Within HSE06, the point defect Au_{Zn} in Ge2 Mg2 Sr1 Zn2 (R3̄m) (1/8 substitution) (remark: doubtful) is found to have a DOS within ~0.4 eV of EF of 0.174 states/eV per atom.

Within HSE06, a (110)-oriented slab of Al1 Co2 Ir1 (about 7 Å thick, with gallium in place of the outermost aluminum) (remark: doubtful) is found to have an electron work function of 4.29 eV.

The (010) facet of Cr1 V11 (Cmmm) (18.8 Å slab) was studied in r2SCAN+rVV10, where its electron work function equals 5.00 eV.

Within PET-OMat-S (machine-learned potential), As4 Ga2 In3 Sb1 (Cm) is found to have a Hill shear modulus of 27.79 GPa, a Hill Young's modulus EH of 70.25 GPa, a νH of 0.264, an empirically estimated Vickers hardness of 4.196 GPa, an aggregate compressional wave velocity VP of 4.048 km/s and a transverse elastic wave velocity in the polycrystal of 2.292 km/s.

When Ga2 Ru1 (Fddd) is measured, the optical gap is 0.85 eV (300 K, direct). Within HSE03, Ga2 Ru1 (Fddd) is found to have a calculated bandgap of 0.42 eV.

Within PBEsol, I5 K2 Mn1 (I4mm) is found to have a largest local spin magnetic moment μ_spin of 3.770 μ_B.

Gd1 Mg3 (Fm3̄m) was studied in HSE06 (remark: not the ground state; doubtful: it includes the strain energy of another functional's geometry), where its formation energy per atom equals -0.08 eV per atom.

Within PBEsol, Ag5 Nb2 S8 Zn1 (C222) (pair in the far arrangement) (remark: doubtful: the moment doesn't fit the electron count, so bands are partly filled on this k-mesh) is found to have a net magnetic moment of the simulation cell (spin only) of 1.75 μ_B and a largest local spin magnetic moment μ_spin of 0.224 μ_B.

Within optB88-vdW, a neutral Sn vacancy (site 3 of 5) in CdSn7O8 (Amm2) (32-atom cell) is found to have a calculated energy separation between the highest filled and lowest empty states of 0.000 eV.

The (101) facet of Ba1 In2 Te4 (P4/nbm) (8.1 Å slab) was studied in PBEsol, where its conduction band minimum below the vacuum level equals 4.14 eV.

The (112̄0) facet of Ag1 Au2 Rh1 Sc4 (R3̄m) (7.1 Å slab) was studied in PBEsol, where its surface energy σ equals 1.27 J m⁻².

The neutral point defect Te_{W} (site 2 of 2) in Cr1 Se4 Te2 W2 (P3m1) (36-atom simulation cell) was studied in PBEsol (remark: doubtful: the moment doesn't fit the electron count, so bands are partly filled on this k-mesh), where its net magnetic moment of the simulation cell (spin only) equals 0.824 μ_B and its largest local spin magnetic moment μ_spin equals 0.338 μ_B.